Simulation summary

HfN₂O₇ (R3̄) was studied in r2SCAN+rVV10, where its calculated smallest valence-to-conduction band separation at the same k-point equals 3.95 eV.
F₂S (P4₂/mnm) was studied in r²SCAN, where its volumetric mass density equals 1.70 g cm⁻³, its energy above the convex hull of competing phases equals 904 meV/atom and its crystal binding energy relative to isolated atoms equals 2.16 eV/atom.
O₁₂Tc₃Ti (R3) was studied in r²SCAN, where its total magnetic moment per atom equals 0.00 μB/atom.
Within r²SCAN, Ca₃O₅Zr (Pmc2₁) is found to have a formation energy per atom of -3.38 eV/atom.
GeSe₃Tl (Aea2) was studied in r²SCAN, where its total magnetic moment per atom equals 0.00 μB/atom.
GaMoO₆Y (P2₁/c) was studied in r2SCAN+rVV10, where its cell volume per atom equals 12.2 Å^3/atom.
Within r²SCAN, AlMn₃Th₂ (R3̄m) is found to have a formation energy per atom of -0.16 eV/atom.
CoO₃Pr (Pnma) was studied in r2SCAN+U (remark: 4f moments left out), where its net magnetization equals 0.41 T and its energetic preference for ferromagnetism over the lowest-lying alternative ordering equals 36 meV per magnetic atom.
B₂Os₅ScTa₂ (P4/mbm) was studied in r²SCAN, where its cell volume per atom equals 13.5 Å^3/atom.
Within r²SCAN, MnGeSi2N5 (C2/m) is found to have a volumetric mass density of 4.20 g cm⁻³, an energy above the convex hull of competing phases of 147 meV/atom and a crystal binding energy relative to isolated atoms of 5.19 eV/atom.
A (110)-oriented surface of Fe₂PdRu (Fm3̄m) was studied in r²SCAN, where its surface energy per unit area equals 2.15 J m-2.
Within r2SCAN+U, hexagonal MnO₃Sc is found to have a calculated smallest valence-to-conduction band separation at the same k-point of 1.36 eV.
F₃Li₂Mn (P4/mmm) (transition: Néel) was studied in r2SCAN fit to orders, where its Néel temperature in the mean-field approximation from a fit to the energies of magnetic configurations equals 465 K, its θCW (fit to energies of magnetic configurations) equals -527 K, its width of the magnon spectrum from mapping the energies of magnetic orders onto a spin model equals 33 meV and its spin-wave speed c from a spin model fitted to the energies of magnetic orderings equals 7.4 km/s.
Within HSE, Ni₄O₈Pb (P1̄) is found to have a calculated band gap of 1.60 eV.
Within r²SCAN, Pt16Si15As (Pm) is found to have a volumetric mass density of 12.31 g cm⁻³, an energy above the convex hull of competing phases of 39 meV/atom, a crystal binding energy relative to isolated atoms of 5.77 eV/atom and a DOS at EF of 0.24 per eV per atom.
Hf₂K₃MgTe₁₀Ti₂ (P1̄) was studied in r²SCAN, where its formation energy per atom equals -1.04 eV/atom.
Within HSE, Se₂TeZn₃ (I4̄m2) is found to have a calculated band gap of 2.11 eV.
CaIO₆Sc (P3̄1c) was studied in diffusion Monte Carlo on cohesion (with LDA's fixed nodes, against r2SCAN), where its DMC correction to the cohesive energy equals -0.13 eV/atom.
MgMoN₆W₂ (P6₃/mmc) was studied in HSE, where its calculated band gap equals 1.55 eV.
Within r²SCAN, CCuGe (P3) is found to have a volumetric mass density of 5.20 g cm⁻³, an energy above the convex hull of competing phases of 115 meV/atom, a crystal binding energy relative to isolated atoms of 5.01 eV/atom and a DOS at EF of 0.16 per eV per atom.
Within r²SCAN, Lu2Fe3Co4B3 (P6/mmm) is found to have a bulk modulus of 189 GPa.
CrS₂ (Fd3̄m) was studied in r²SCAN, where its calculated band gap equals 0.00 eV.
NTi₆ (R3̄) was studied in r²SCAN, where its rigidity modulus equals 55 GPa and its elastic modulus (E) equals 146 GPa.
Within r²SCAN, the (10-11) surface of Ca3Sc2O6 (R-3c) (remark: may be polar) is found to have a surface energy per unit area of 1.31 J m-2.
Within r²SCAN, Fe₄P₂Si₂Sr (I4/mmm) is found to have a volumetric mass density of 5.76 g cm⁻³, an energy above the convex hull of competing phases of 378 meV/atom, a crystal binding energy relative to isolated atoms of 4.25 eV/atom and a DOS at EF of 0.34 per eV per atom.
LaO₆Sc₃ (P2₁/c) was studied in r²SCAN, where its formation energy per atom equals -3.80 eV/atom.
Within r²SCAN, O₁₄Sr₆ (P2₁/c) (remark: the magnetic order is undecided) is found to have a site magnetic moment (max.) of 0.58 μB, a net magnetization of 0.00 T and an energetic preference for ferromagnetism over the lowest-lying alternative ordering of -1 meV per magnetic atom.
AuCs₃O (P6₃/mmc) was studied in r2SCANh, where its calculated band gap equals 2.38 eV.
Within AFQMC on cohesion (against r2SCAN), Li4Hg2O3 (C2/m) is found to have a change in cohesive energy on going from DFT to auxiliary-field QMC of 0.01 eV/atom.
Cu₃O₆V (P1̄) was studied in r²SCAN, where its formation energy per atom equals -1.32 eV/atom.
Within r²SCAN, a (100)-oriented surface of NNbO₃Zr (P2₁) is found to have an E_vac − E_VBM of 7.19 eV.
NRe (P3̄m1) was studied in r²SCAN, where its total magnetic moment per atom equals 0.00 μB/atom.